Simulation summary

Ti2PtAl3 in Cmmm by r2SCAN => NN Pt–Al separation 2.72 Å, NN Ti–Al separation 2.76 Å
Y5Rh2Pt2 in Cmce by r2SCAN => distance between nearest rhodium atoms 2.70 Å, NN Y–Pt separation 2.90 Å, NN Y–Rh separation 2.91 Å
Sc6Pd5Si in Cmmm by r2SCAN => NN Sc–Pd separation 2.85 Å, NN Sc–Si separation 2.86 Å
ordered LaPd2Sb0.5P1.5 in P-4m2 by r2SCAN => NN Pd–P separation 2.38 Å, NN Pd–Sb separation 2.61 Å, NN La–Pd separation 3.23 Å
K4V2O5Se2 in C2/m by r2SCAN => NN V–O separation 1.66 Å, NN V–Se separation 2.30 Å, NN K–O separation 2.69 Å
TlAuUTe3 in P21/m by r²SCAN+rVV10 => NN Au–Te separation 2.79 Å, NN U–Te separation 3.02 Å, NN Tl–Te separation 3.45 Å
C12H15ClO3 in P-1 by r²SCAN+rVV10 => NN H–O separation 1.01 Å, NN C–H separation 1.08 Å, NN C–O separation 1.25 Å, distance between nearest carbon atoms 1.37 Å, NN C–Cl separation 1.81 Å
Ni3PtTe8 in C2/m by r²SCAN+rVV10 => NN Ni–Te separation 2.57 Å, NN Pt–Te separation 2.67 Å
Ca2MnN2 in C2/m by r2SCAN => NN Mn–N separation 1.81 Å, NN Ca–N separation 2.33 Å
Ti5SnN in Immm by r2SCAN => NN Ti–N separation 2.01 Å, NN Ti–Sn separation 2.87 Å
Ca2Ni4Ga3Ge in P-4m2 by r2SCAN => NN Ni–Ga separation 2.38 Å, NN Ni–Ge separation 2.40 Å, NN Ca–Ni separation 3.15 Å
Rh2PtB2 in Cc by r2SCAN => distance between nearest boron atoms 1.99 Å, NN Rh–B separation 2.10 Å, NN Pt–B separation 2.17 Å
Ag3MoBr6Cl2 in C2/m by r²SCAN+U+rVV10 => NN Ag–Cl separation 2.49 Å, NN Mo–Br separation 2.60 Å
Ca2Pt3AgAl4 in P-4m2 by r2SCAN => NN Pt–Al separation 2.47 Å, NN Ag–Al separation 2.54 Å, NN Ca–Pt separation 3.28 Å
Ba3RhAg in P21/m by r2SCAN => NN Ba–Rh separation 2.71 Å, NN Ba–Ag separation 3.48 Å
MoNi4Pd in F-43m by r2SCAN => distance between nearest nickel atoms 2.32 Å, NN Mo–Ni separation 2.73 Å, NN Ni–Pd separation 2.73 Å
TbHoNCl3 in C2/m by r²SCAN+rVV10 => NN Ho–N separation 2.21 Å, NN Tb–N separation 2.29 Å, NN Ho–Cl separation 2.72 Å, NN Tb–Cl separation 2.76 Å
Ag3TiTe4 in P-43m by r²SCAN+rVV10 => NN Ti–Te separation 2.69 Å, NN Ag–Te separation 2.73 Å
K2MgU3O11 in R-3c by r2SCAN => NN U–O separation 1.91 Å, NN Mg–O separation 2.14 Å, NN K–O separation 2.77 Å
CsAg2NbBr8 in P-1 by r²SCAN+rVV10 => NN Nb–Br separation 2.50 Å, NN Ag–Br separation 2.62 Å, NN Cs–Br separation 3.65 Å
Mg2Zn16Ga in R3m by r2SCAN => distance between nearest zinc atoms 2.52 Å, NN Zn–Ga separation 2.59 Å, NN Mg–Zn separation 3.05 Å
ordered LaRh2As0.5P1.5 in P-4m2 by r2SCAN => NN Rh–P separation 2.40 Å, NN Rh–As separation 2.41 Å, NN La–As separation 3.18 Å
MoPd9Zn2 in P4/mmm by r2SCAN => NN Pd–Zn separation 2.70 Å, NN Mo–Pd separation 2.72 Å, distance between nearest palladium atoms 2.72 Å
BiSF in P63/mmc by r2SCAN => NN Bi–F separation 2.42 Å, NN Bi–S separation 2.80 Å